DFT results

compound & space group & system & functional & remark & total magnetic moment per atom [Bohr magnetons per atom] \\
\hline
TaCo4Au & F-43m & spins ferromagnetic & WC & doubtful & 0.47 \\